Simulation summary

Calculations on a thin (101)-oriented layer of SnV₈ (parent-cubic {310} orientation, thickness of about 12 Å, with replacement of the outermost tin by silicon) with hybrid DFT (HSE06) yield a workfunction of 3.54 eV.